* YScIn2N4 (Cm, #8), (010) slab, 8.3 Å thick layer: PBEsol (remark: doubtful: the gap is so narrow that the bands may be crossed or inverted) computed smallest direct gap 0.119 eV
* SnSi4C3Ge2 (P3m1, #156): PET-OMat-S (machine-learned potential) formation energy 0.37 eV/atom
* MgYAg (P31m, #157): AM05 density of states within about 0.4 eV of the Fermi level 0.862 states/eV per atom
* ordered Hf0.5Zr0.5Cl4 (P2, #3): optB88-vdW formation energy -2.21 eV/atom
* InSn (C2/m, #12): PW91 density of states within about 0.2 eV of the Fermi level 0.470 states/eV per atom, mean Fermi velocity 13.09 10⁵ m/s
* GaAl2P3 (Cc): PBE volume 20.9 Å³/atom
* ordered Sn0.5Ge0.5CrTe3, two-dimensional (2D) nanosheet: PW91 largest spin moment on one atom 3.434 μB
* B1 aluminum arsenide, (001) slab, 13.1 Å thick layer: WC (remark: doubtful) density of states at the Fermi level 0.373 states/eV per atom